Q: What does r²SCAN give for Ge_Zn-doped Zn2SnO4 (P4122) at 12.5% site fraction, 3.1×10²¹ Ge/cm³ (periodic array of neutral dopants, site beside 4 O, at the undoped r2SCAN lattice, second-lowest competing form, moved to the site beside 6 O, site symmetry 2) (remark: not checked against measurements)?
A: The energy relative to the favoured configuration with site symmetry 2 is 0.78 eV, the ⟨d_NN⟩ around Ge is 1.962 angstrom, the distance from Ge to its closest neighboring atom is 1.917 angstrom, the max. Ge NN distance is 2.027 angstrom and the Ge off-centering distance is 0.04 angstrom.

Q: What does r2SCAN+rVV10 give for a free-standing (211) film of 5 cation layers cut from antipolar orthorhombic (Pbca) ZrO2 (indexed on a 10.1 × 5.3 × 5.1 Å cell, with 4 × (O replaced by 2 F) on each face per 91 Å² cell) (remark: not checked against measurements)?
A: The average bond length d_avg of surface O coordinated to 3 metal atoms is 2.14 angstrom, the mean Bader charge q_B of μ_3-O at the surface is -1.30 e, the average bond length d_avg of surface O coordinated to 4 metal atoms is 2.19 angstrom and the mean Bader charge q_B of μ_4-O at the surface is -1.34 e.

Task: estimate the HSE06 on r2SCAN geometries result for an In atom (bonded to 5 O and 1 H; to 6 O without the defect; 2.23 Å from the defect) at an O vacancy holding one H (charge -1; as H on metal; the missing O was bonded to 3 In and 1 Ga; nearest metals In at 2.0 Å, Ga at 2.1 Å, In at 2.2 Å, In at 2.2 Å and Zn at 3.3 Å) in a-In–Ga–Zn–O with cation ratio In:Ga:Zn = 3:1:2 (remark: such values missed their lab check, which had only other elements; a learned potential made the glass; it may ionize in a larger cell; metals trap two of the electrons, and in HSE06 such forms are almost never as stable as charge +1).
Answer: ¹¹⁵In NMR quadrupolar coupling parameter C_Q 212 MHz

Q: What does BEEF-vdW on rev-vdW-DF2 geometries give for an ordered monolayer of the amine C6H7N (R-NH2 → RNH2*, R = phenyl) on bare RuAl(110) (remark: not checked against measurements; r2SCAN+rVV10's magnetism here may be an artefact; a small difference, which magnifies errors; at one density or more, a ring has leant over, and binds through its carbons)?
A: The reaction energy ΔE_r per molecule inserted into the monolayer (from 3.19 to 3.99 molecules/nm², negative if downhill) is 1.1 eV.

Q: What does r2SCAN on HSE06 geometries give for a Mg–C defect pair (Mg(B)–C(B)) in BN (boron nitride) in F-43m (charge +1, spin 1/2, about Cs symmetry, nucleus: N with 3 B at 1.52 to 1.53 Å and 1 Mg at 1.85 Å, with the most spin) (remark: in a test radical the isotropic part was over 25% off the all-electron value)?
A: The ¹⁴N Fermi contact hyperfine constant is 22.8 MHz and the ¹⁴N anisotropic hyperfine constant b (A∥ = a + 2b) is 17.4 MHz.

Task: estimate the RPBE//rev-vdW-DF2 result for the SiH3CH3* → SiH2CH3* + H* step on Si-terminated CoSi2(111) at a CH3 precoverage of 5.4 nm⁻² (supercell area of 1.12 nm²) (remark: not checked against measurements; the surface itself rearranges).
Answer: ΔE_rxn (species adsorbed separately) -0.75 eV

Q: What does r2SCAN ΔSCF on r2SCAN+rVV10 geometries give for a C atom (in C11H10Co2O5; bonded to H, C and Co, and to Pt of the surface) of the adsorbed product of the step CCTBA → CO* + C11H10Co2O5* (CCTBA dissociates at its Co-C bond) on bare Pt(111) (coverage 0.94 per nm²) (remark: not checked against measurements; the program warned about the relaxation's electronic state; the product may have lower forms)?
A: The core-level C 1s binding-energy shift (relative to C bonded to H, C and 2 Co in gaseous CCTBA, after adding the adsorbate-free surface's work function) is -0.91 eV, the initial-state part of the C 1s shift (relative to C bonded to H, C and 2 Co in gaseous CCTBA, after adding the adsorbate-free surface's work function) is 1.34 eV and the final-state (screening) part of the C 1s shift (relative to C bonded to H, C and 2 Co in gaseous CCTBA, after adding the adsorbate-free surface's work function) is -2.25 eV.

Q: What does r2SCAN+rVV10 give for wurtzite ZnS doped with 8.33% Cd on the cation sites (unstressed, disorder represented by a single Zn44Cd4S48 quasirandom cell) (remark: not checked against measurements)?
A: The low-frequency dielectric constant for E ⊥ c, clamped cell is 8.24, the clamped static relative permittivity along the c axis is 8.73, the ε_∞,⊥ is 5.41 and the ε_∞,∥ is 5.52.

Task: estimate the r²SCAN result for an N vacancy in the near-interface region of Si3N4 on polar-face Al0.25Ga0.75N (5.0 Å inside a-Si3N4, from interface 1, the metal face (0001) of Al0.25Ga0.75N against Si3N4, at a 3-fold Si-coordinated site) (remark: one site in one model; includes a wider rearrangement of the stack; the carrier is trapped on other atoms nearby; its rebonding leaves an atom further out short of a bond; the same calculation in HSE06 missed its lab check).
Answer: effective Hubbard correlation energy U of the defect at charge +2 -0.35 eV

Task: estimate the DD-RSH-CAM result for interstitial Mg in Ge4Se3S in P-1 (an ordered alloy) (remark: a further charge may be stable; a lower state may be missing; the guest may have taken a host atom's site; this method missed its lab check).
Answer: lower end of the stable charge-state range 0.00 e

Q: What does r2SCAN+rVV10 give for the reaction Si-O + H2 → Si-H + H-O of one molecule with one Si-O bond in densified amorphous SiO2 (at one 1.65 Å bond picked for a low transition state, with the attacked Si bonded to 4 O, and the leaving O to 2 Si at an angle of 124° to the bond) (remark: this method missed its lab check on reaction energies; the glass is a bond-switching model)?
A: The Δ_rG at 25 °C and gas partial pressures of 1 bar each is 0.86 eV, the Δ_rG at 400 °C and gas partial pressures of 1 bar each is 1.34 eV and the Δ_rG at 900 °C and gas partial pressures of 1 bar each is 1.99 eV.

Q: What does RPBE//r2SCAN+rVV10 give for the reaction Y* + 3 F* + HCl(g) → YF2Cl(g) + HF(g) at the added Y atom (originally bonded to 6 F) on YF3(010) with a single YF3 unit added (1.66 nm² supercell) (remark: r2SCAN+rVV10 missed its lab check on which materials etch)?
A: The overall reaction energy per atom removed is 1.96 eV.

Task: estimate the r²SCAN result for a free-standing 1.45 nm thick (010) film of PtSi (platinum silicide) in Pnma (8-layer slab).
Answer: relaxed d_1,2 (top layer = 1) 1.684 angstrom, relaxed d_2,3 (top layer = 1) 1.815 angstrom and relaxed d_3,4 (top layer = 1) 1.800 angstrom

Q: What does HSE06 give for interstitial C near the interface of Al2O3 on 4H-SiC(0001) (0.7 Å into the amorphous Al2O3 from interface 1, the Si face, (0001), of 4H-SiC against Al2O3, bonded to 1 C + 3 Si at charge +2, bonded to 4 Si at charge -2) (remark: one site in one model; includes a wider rearrangement of the stack; the defect moves or rebonds away from this site; not converged with the cell's size; its depth differs with its charge; this method missed its lab check; includes rebonding)?
A: The mass-weighted atomic displacement on charge capture or emission, ΔQ (+2/-2) is 19.4 amu^½ Å.

Q: What does r2SCAN+rVV10 give for the reaction N-H* + Hf(NEtMe)4 → N-Hf(NEtMe)3* + HNEtMe (first ligand exchange) on TiN(111), with a full layer of NH in the places of the next N (0.93 nm² supercell)?
A: The change in zero-point energy on adsorption, before reaction is 0.00 eV and the ZPE contribution to the overall reaction energy, with reactants and products both at infinite separation is 0.05 eV.

Q: What does LAK on r2SCAN geometries give for an In atom (bonded to 4 O; 3.02 Å from the defect) at interstitial H (charge +1; as a hydroxyl; nearest metals In at 2.5 Å, Zn at 2.5 Å, In at 2.6 Å, In at 2.8 Å and In at 3.0 Å) in a-In–Ga–Zn–O with cation ratio In:Ga:Zn = 4:1:1 (remark: such values missed their lab check, which had only other elements; a learned potential made the glass; the sign means little, as η is near 1)?
A: The ¹¹⁵In NMR quadrupolar coupling parameter C_Q is -181 MHz.

Task: estimate the r²SCAN result for a Si–Mg defect pair (Si(As)–Mg(Ga)) in GaAs (gallium arsenide) (net charge 0 e) (remark: such values missed their lab check; one k-point can split like atoms by about 0.3 eV).
Answer: initial-state As 3d ΔBE referenced to the defect-free host (1 atom, distance to defect center 3.2 Å, algebraic minimum over 2 nonequivalent sites at that distance) -0.49 eV, arsenic 3d initial-state chemical shift in binding energy, referenced to the perfect lattice and averaged over the 2 atoms in the higher-valued of 2 distinct sets lying 3.2 Å from the centre of the defect -0.41 eV, initial-state As 3d ΔBE referenced to the defect-free host (1 atom, distance to defect center 4.9 Å, algebraic minimum over 2 nonequivalent sites at that distance) 0.05 eV and arsenic 3d initial-state chemical shift in binding energy, referenced to the perfect lattice and averaged over the 2 atoms in the higher-valued of 2 distinct sets lying 4.9 Å from the centre of the defect 0.11 eV

Q: What does LC-ωPBE-D3(BJ)/SMD//B3LYP-D4 give for HF-induced cleavage of the In-O bond in the In(OH)2(H2O)-OSn(OH)3 cluster model of an In, Ga, Zn or Sn oxide (e.g. IGZO or ITO), in aqueous solution (3 extra explicit H2O, [etchant] = 1 M, incoming ligand coordinates to the metal first) (remark: this method missed its lab check; the change with temperature is unreliable; the metal has fewer neighbors than in many solids, so may react far more easily than its film; the metal may hold too few waters; ωB97M-V's barriers on metals are below measured ones; forms with a further bridge, which can be much lower, were left out)?
A: The log10 k (Eyring, per bond, k in s⁻¹, 80 °C, 1 M etchant) is 6.2.

Task: estimate the PBE0-D3(BJ) on r2SCAN+rVV10 geometries result for the reaction Ga-O + H2 → Ga-H + H-O of one molecule with one Ga-O bond in amorphous Ga2O3 (at one 1.79 Å bond picked for a low transition state, with the attacked Ga bonded to 4 O, and the leaving O to 2 Ga at an angle of 103° to the bond) (remark: the same calculation in r2SCAN+rVV10 missed its lab check on reaction energies; a learned potential made the glass; other bonds change too; the search is unsure in glasses with a metal; reducing the cations instead may be far more favourable; includes a lasting rearrangement of the glass).
Answer: Δ_rE relative to the infinitely separated molecule and glass, negative if exoergic -0.32 eV

Q: What does GGA-PBEsol give for migration of the Sn(Ge)–V(Ge) pair in rutile germanium dioxide in P42/mnm (path: the lowest for long-range travel along one line, charge -4) (remark: a rival form or path lies close; not checked against measurements)?
A: The lowest principal component of the activation elastic dipole tensor, transition state minus the orientation average of the ground state (positive if the crystal expands) is -11.1 eV, the intermediate principal value of the saddle-point elastic dipole tensor relative to the orientation-averaged ground state (positive = expansive) is -6.7 eV and the largest eigenvalue of ΔP_ij = P_ij(saddle) − ⟨P_ij(ground state)⟩ averaged over orientations (positive for lattice expansion) is 18.2 eV.

Q: What does HSE06 ΔSCF on r2SCAN+rVV10 geometries give for a surface Ge atom (bonded to 3 Ge, and to C of the adsorbate; level with the adsorbate-free surface's top heavy atom) beside the adsorbed product of the step Ge-H* + ZnEt2 → Ge-Et* + ZnHEt on hydrogen-passivated Ge(100)-2×1 surface with a single H on every dimer atom (coverage = 0.78/nm2) (remark: a 3p hole stands in for the 3d one; the product may have lower forms)?
A: The Ge 3d5/2 BE (vs. E_vac of the adsorbate-free surface, one-point calibration to experiment) is 33.78 eV and the Ge 3d5/2 chemical shift referenced to the substrate's own Ge 3d5/2 line is 0.07 eV.

Q: What does r2SCAN+rVV10 give for Mg_1 on clean ZrN(100) (remark: the program warned about an electronic state)?
A: The d_min(adatom–N) at the saddle point of the lowest-energy hopping path is 3.15 angstrom, the saddle-point height over the outermost atom of the clean surface, lowest-energy hopping path is 2.65 angstrom, the Bader charge in the transition state (TS) of the easiest hop is 0.01 e and the absolute Hirshfeld spin moment of the adatom at the saddle point of the easiest hop is 0.14 μ_B.

Task: estimate the HSE06 result for a Si atom (bonded to 3 Si at 2.33 Å; 2.8 Å from the defect's centre; 8.5 Å into the Si from the other interface) at a Si vacancy (charge +1; spin moment 1 μB; 7.6 Å into the Si from the interface) in a stack of SiO2 on Si(001) under 1.5% biaxial tension (remark: one small model of the interface).
Answer: silicon partial atomic charge (IAO scheme, ground state) 0.17 e

Q: What does LAK ΔSCF on r2SCAN geometries give for a Zn atom (neighbours O at 1.86 and 1.97 Å; H at 1.57 Å; nearest metal Ga at 2.99 Å; 1.57 Å from the defect) at an O vacancy with one H 3.7 Å away (charge -1; as H on metal; the missing O was bonded to 1 In and 2 Zn; the metals nearest to the vacant site are In at 1.7 Å, Zn at 1.8 Å, Zn at 1.9 Å, Zn at 2.5 Å and Zn at 3.2 Å) in low-density a-InGaZnO4 (ρ = 5.24 g/cm³) (remark: not checked against measurements; a learned potential made the glass; metals trap two of the electrons, and in HSE06 such forms are almost never as stable as charge +1; without the cell's charged background, about 0.2 eV higher per unit of positive charge)?
A: The Zn 2p XPS binding energy shift vs. the mean over Zn atoms in the defect-free film is 0.54 eV.

Q: What does B3LYP-D4/C-PCM give for H3PO4-assisted hydrolysis of the Si-O bond in the Si(OH)3-OSi(CH3)3 cluster model of a silylated oxide or low-k film, in aqueous solution (3 additional explicit H₂O, etchant at 1 mol L⁻¹, associative reaction path) (remark: this method missed its lab check)?
A: The Gibbs free energy rise ΔG (25 °C, between the two barrier-defining points of ωB97M-V) is 84.4 kJ mol⁻¹.

Task: estimate the r²SCAN result for F occupying the oxygen site in amorphous 1:1:2 In-Ga-Zn oxide (at an O site with original bond lengths of 1.92 and 1.95 Å (Zn–O) and 2.11 Å (In–O)) (remark: a learned potential made the glass; not checked against measurements; one site in one model).
Answer: Fermi level, counted upwards from the conduction band minimum, at which the ion takes two electrons and parts into a neutral O vacancy and a distant ion (charge +1) 0.37 eV

Task: estimate the HSE06 ΔSCF on r2SCAN+rVV10 geometries result for an F atom (in CF; bonded to C) of reacted CF2 (split into CF (on Hf and O) and F (on Hf)) on pristine (-111) facet of m-HfO2 (coverage = 0.76/nm2) (remark: its lab check passed, but had no case like this; other products may be lower).
Answer: F 1s BE (vs. E_vac of the adsorbate-free surface, one-point calibration to experiment) 692.23 eV

Q: What does HSE06 ΔSCF give for an O atom (bonded to 1 Al at 1.90 Å and 2 Hf at 2.15 to 2.19 Å; bonded to the added Al; 1.8 Å into the monoclinic HfO2 from the interface) at an O vacancy with 2 Al in place of 2 Hf beside it (charge -2; 1.3 Å into the monoclinic HfO2 from the interface) in a stack of monoclinic HfO2(001)/amorphous SiO2 stack (remark: atoms' shifts narrowly missed their lab check; one small model of the interface; includes a wider rearrangement of the stack)?
A: The O 1s chemical shift relative to the same atom in the absence of the defect is -0.56 eV.

Task: estimate the r2SCAN-D4/SMD//B3LYP-D4 result for the wet-chemical oxidation of the Si-H bond in a Si(SiH3)3-H cluster representing silicon by aqueous HO2⁻ (1 M etchant, +4 explicit H2O, multi-step oxidation) (remark: this method missed its lab check; the change with temperature is unreliable).
Answer: log10 k (Eyring, per bond, k in s⁻¹, 80 °C, 1 M etchant) 3.9

Task: estimate the rev-vdW-DF2 result for the band of the bend of IrH bonded to 9 Ir (the higher in wavenumber of 2 such; one mode per cell) at the reacting site after the step Pt(MeCp)Me3 → C9H15Pt* + H* (Pt(MeCp)Me3 dissociates at a C-H bond of the ring's methyl) on adsorbate-free Ir(111) (1.0 nm² surface cell) (remark: such values missed their lab check in r2SCAN+rVV10; the product may have lower forms).
Answer: harm. freq. 469 cm⁻¹

Task: estimate the PBEsol ΔSCF on HSE06 geometries result for a Ga atom (bonded to 3 N at 1.87 to 1.89 Å and 1 H at 1.95 Å; bonded to the added H; 3.4 Å into the GaN from the interface at the N face (000-1) of GaN) at interstitial H (charge +1; 5.4 Å into the GaN from the interface at the N face (000-1) of GaN) in a stack of Al2SiO5/GaN(0001) stack (remark: atoms' shifts narrowly missed their lab check; one small model of the interface).
Answer: shift in the gallium 2p core-electron binding energy from its mean inside the pristine GaN 1.20 eV, initial-state contribution to the Ga 2p core-level shift relative to the mean line position inside defect-free GaN 1.30 eV and contribution of final-state effects to the gallium 2p XPS peak shift from the mean position inside the GaN without the defect -0.10 eV

Task: estimate the LAK on r2SCAN geometries result for an O atom (bonded to 2 In and 1 Zn; 3.29 Å from the defect) at interstitial H (charge -1; as H on metal; nearest metals In at 1.8 Å, In at 2.7 Å, Zn at 2.9 Å, In at 2.9 Å and Zn at 3.5 Å) in amorphous In-Zn mixed oxide with a molar In-to-Zn ratio of 1:1 (remark: such values missed their lab check; a learned potential made the glass; the structure isn't a minimum in HSE06; usually not the lowest form at this charge).
Answer: ¹⁷O quadrupole coupling constant (C_Q) 4.91 MHz